{"formula": "orthorhombic MgInBr₃", "sg": "Pnma, No. 62", "case": "(001) surface, 22.7 Å slab", "xc": "PET-OMAD-S (machine-learned potential)", "surface energy [J/m2]": 0.08}
{"formula": "tetragonal Y₃PSb₂", "sg": "I4/mmm, No. 139", "case": "(100) surface, 4.2 Å slab", "xc": "r²SCAN+rVV10+SOC", "electron affinity [eV]": 3.57}
{"formula": "MgHgZn2Se3S", "sg": "Cm", "xc": "DFT (PBEsol)", "volume [Å³/atom]": 23.9}
{"formula": "orthorhombic LuInO₃", "sg": "Pnma, No. 62", "case": "(001) surface, 10.8 Å slab", "xc": "vdW-DF2", "electron affinity [eV]": 4.68}